| Formula | Space group | Theory | Result |
|---|---|---|---|
| CaMnTi(PO4)3 | No. 9 | r2SCAN+U | single-axis rms displacement u_rms (Ca, 298 K) 0.108 Å; single-axis rms displacement u_rms (Mn, 298 K) 0.075 Å; single-axis rms displacement u_rms (Ti, 298 K) 0.069 Å; single-axis rms displacement u_rms (P, 298 K) 0.071 Å; single-axis rms displacement u_rms (O, 298 K) 0.113 Å |
| LaDy3S6 | No. 11 | r2SCAN meta-GGA | single-axis rms displacement u_rms (La, 298 K) 0.083 Å; single-axis rms displacement u_rms (Dy, 298 K) 0.085 Å; single-axis rms displacement u_rms (S, 298 K) 0.088 Å |
| La5Y3O12 | I212121 | r2SCAN meta-GGA | single-axis rms displacement u_rms (La, 298 K) 0.069 Å; single-axis rms displacement u_rms (Y, 298 K) 0.069 Å; single-axis rms displacement u_rms (O, 298 K) 0.085 Å |
| tricalcium silicate (Ca3SiO5) | No. 186 | r2SCAN meta-GGA | single-axis rms displacement u_rms (Ca, 298 K) 0.080 Å; single-axis rms displacement u_rms (Si, 298 K) 0.067 Å; single-axis rms displacement u_rms (O, 298 K) 0.092 Å |
| PtAs2 | Pa-3 | r2SCAN meta-GGA | single-axis rms displacement u_rms (Pt, 298 K) 0.053 Å; single-axis rms displacement u_rms (As, 298 K) 0.059 Å |
| KGe2V3O9 | P63/mmc | r2SCAN+U | single-axis rms displacement u_rms (K, 298 K) 0.163 Å; single-axis rms displacement u_rms (Ge, 298 K) 0.065 Å; single-axis rms displacement u_rms (V, 298 K) 0.072 Å; single-axis rms displacement u_rms (O, 298 K) 0.104 Å |
| InAlSe2 | No. 140 | r2SCAN+rVV10 | single-axis rms displacement u_rms (In, 298 K) 0.138 Å; single-axis rms displacement u_rms (Al, 298 K) 0.105 Å; single-axis rms displacement u_rms (Se, 298 K) 0.104 Å |
| KNaS | No. 62 | r2SCAN meta-GGA | single-axis rms displacement u_rms (K, 298 K) 0.143 Å; single-axis rms displacement u_rms (Na, 298 K) 0.135 Å; single-axis rms displacement u_rms (S, 298 K) 0.117 Å |
| In3GaSb4 | P-43m | r2SCAN+rVV10 | single-axis rms displacement u_rms (In, 298 K) 0.122 Å; single-axis rms displacement u_rms (Ga, 298 K) 0.118 Å; single-axis rms displacement u_rms (Sb, 298 K) 0.111 Å |
| CrOSe | No. 12 | r2SCAN meta-GGA | single-axis rms displacement u_rms (Cr, 298 K) 0.067 Å; single-axis rms displacement u_rms (O, 298 K) 0.074 Å; single-axis rms displacement u_rms (Se, 298 K) 0.084 Å |
| BaNbO2N | P4mm | r2SCAN meta-GGA | single-axis rms displacement u_rms (Ba, 298 K) 0.079 Å; single-axis rms displacement u_rms (Nb, 298 K) 0.059 Å; single-axis rms displacement u_rms (O, 298 K) 0.088 Å; single-axis rms displacement u_rms (N, 298 K) 0.084 Å |
| Sr2PtN2 | No. 139 | r2SCAN meta-GGA | single-axis rms displacement u_rms (Sr, 298 K) 0.085 Å; single-axis rms displacement u_rms (Pt, 298 K) 0.080 Å; single-axis rms displacement u_rms (N, 298 K) 0.094 Å |
| Sr2Pd3O8 | No. 12 | r2SCAN meta-GGA | single-axis rms displacement u_rms (Sr, 298 K) 0.082 Å; single-axis rms displacement u_rms (Pd, 298 K) 0.066 Å; single-axis rms displacement u_rms (O, 298 K) 0.087 Å |
| K4La3NpSe8 | R-3m | r2SCAN+rVV10 | single-axis rms displacement u_rms (K, 298 K) 0.131 Å; single-axis rms displacement u_rms (La, 298 K) 0.096 Å; single-axis rms displacement u_rms (Np, 298 K) 0.095 Å; single-axis rms displacement u_rms (Se, 298 K) 0.103 Å |
| magnesium sulfide (MgS) | No. 160 | r2SCAN meta-GGA | single-axis rms displacement u_rms (Mg, 298 K) 0.112 Å; single-axis rms displacement u_rms (S, 298 K) 0.105 Å |
| Ba6ZrS8 | Fm-3m | r2SCAN+rVV10 | single-axis rms displacement u_rms (Ba, 298 K) 0.105 Å; single-axis rms displacement u_rms (Zr, 298 K) 0.089 Å; single-axis rms displacement u_rms (S, 298 K) 0.101 Å |
| 2H-silver | - | r2SCAN meta-GGA | single-axis rms displacement u_rms (Ag, 298 K) 0.099 Å |
| Gd3AlC | No. 221 | r2SCAN meta-GGA | single-axis rms displacement u_rms (Gd, 298 K) 0.099 Å; single-axis rms displacement u_rms (Al, 298 K) 0.102 Å; single-axis rms displacement u_rms (C, 298 K) 0.080 Å |
| calcium pentafluoroaluminate (CaAlF5) | No. 14 | r2SCAN meta-GGA | single-axis rms displacement u_rms (Ca, 298 K) 0.084 Å; single-axis rms displacement u_rms (Al, 298 K) 0.077 Å; single-axis rms displacement u_rms (F, 298 K) 0.118 Å |
| Bi4O3(BO3)2 | No. 14 | r2SCAN meta-GGA | single-axis rms displacement u_rms (Bi, 298 K) 0.088 Å; single-axis rms displacement u_rms (B, 298 K) 0.091 Å; single-axis rms displacement u_rms (O, 298 K) 0.110 Å |
| YZn12 | I4/mmm | r2SCAN meta-GGA | single-axis rms displacement u_rms (Y, 298 K) 0.075 Å; single-axis rms displacement u_rms (Zn, 298 K) 0.103 Å |
| Zr2SeS3 | No. 31 | r2SCAN+rVV10 | single-axis rms displacement u_rms (Zr, 298 K) 0.100 Å; single-axis rms displacement u_rms (Se, 298 K) 0.092 Å; single-axis rms displacement u_rms (S, 298 K) 0.092 Å |
| Ag2MgSiS4 | No. 82 | r2SCAN meta-GGA | single-axis rms displacement u_rms (Ag, 298 K) 0.176 Å; single-axis rms displacement u_rms (Mg, 298 K) 0.125 Å; single-axis rms displacement u_rms (Si, 298 K) 0.100 Å; single-axis rms displacement u_rms (S, 298 K) 0.121 Å |
| Gd3AlVS7 | No. 173 | r2SCAN meta-GGA | single-axis rms displacement u_rms (Gd, 298 K) 0.089 Å; single-axis rms displacement u_rms (Al, 298 K) 0.087 Å; single-axis rms displacement u_rms (V, 298 K) 0.079 Å; single-axis rms displacement u_rms (S, 298 K) 0.087 Å |